Formula	Space group	System	Functional	Remark	ΔE_f [eV atom⁻¹]	measured
TiSnSe4	P2221	-	SOGGA	-	-0.49	-
La2NbVO8	I-4m2, No. 119	-	GGA-PBEsol	-	-3.15	-
LiScAuAl	F-43m, No. 216	-	GGA-PBEsol	-	-0.69	-
AuGaTe2	P3m1	-	DFT-LDA	doubtful: it includes the strain energy of another functional's geometry	-0.01	-
CdGaSbSe	R3m, No. 160	-	MS-PBEl	-	-0.35	-
In2GaAlP4	Pm, No. 6	-	PET-OMat-S (machine-learned potential)	-	-0.35	-
BaRaSe2	Pmmm, No. 47	(3+3) SL	GGA-PBEsol	-	-1.99	-
Ta3Ru	Immm, No. 71	-	SCAN+rVV10	-	-0.30	-
LiAlS2	P63/mmc	-	PET-OMat-S (machine-learned potential)	-	-1.06	-
CdSnO2	I-42d, No. 122	-	r2SCAN+rVV10	-	-1.03	-
ZnTiF6	C2/m	-	mBEEF	-	-3.24	-
Ta3Be2	P4/mbm, No. 127	-	PET-OMAD-S (machine-learned potential)	-	-0.17	-
Ba2TiCuN	P4/mmm, No. 123	-	DFT-LDA	doubtful: it includes the strain energy of another functional's geometry	-0.30	-
Co7Au	Fm-3m, No. 225	-	r2SCAN+rVV10	-	0.12	-
Rb2Li2SeTe	P4mm, No. 99	-	GGA-PBEsol	-	-1.12	-
Ta4Ni5Ir3	C2/m, No. 12	-	BEEF-vdW	-	-0.32	-
Zr4CN3	Pmmm, No. 47	-	PET-OMat-S (machine-learned potential)	-	-1.62	-
ScLa	P4/nmm, No. 129	-	revTPSS	-	0.08	-
KGaO2	Pna21, No. 33	-	r2SCAN meta-GGA	-	-2.04	-
H5NF2	Imm2, No. 44	-	rVV10	-	-1.12	H5NF2 (solid, Pmna): formation enthalpy -191.9 kcal/mol (single crystal, 298 K)
Sn4Se7S	R3m, No. 160	-	DFT-LDA	-	-0.33	-
Nb6WAl	Cmmm	-	HSE06 hybrid DFT	-	-0.13	-
Li6S2Se	I4/mmm	-	PBEsol+D3	doubtful: it includes the strain energy of another functional's geometry	-1.38	-
TaNbW2C3	R3m	-	r2SCAN meta-GGA	-	-0.25	-
Li2YAlSeS3	Pm	-	vdW-DF-cx	-	-1.66	-
AuBS2	P21	-	DFT-LDA	-	-0.23	-
LaCuRhGe2	I-4m2, No. 119	-	r2SCAN+rVV10	-	-0.72	-
InAl2As2Bi	P3m1, No. 156	-	GGA-PBEsol	-	-0.15	-
In2AlAs2N	Imm2, No. 44	-	BEEF-vdW	-	-0.12	-
Cu2AgZn	Pm, No. 6	-	DFT-LDA	doubtful: it includes the strain energy of another functional's geometry	0.00	-
GaCuOS	R-3m, No. 166	-	optB88-vdW	doubtful: it includes the strain energy of another functional's geometry	-0.85	-
CdHfZn4	P6/mmm	-	rMS-RPBEl	doubtful: it includes the strain energy of another functional's geometry	-0.15	-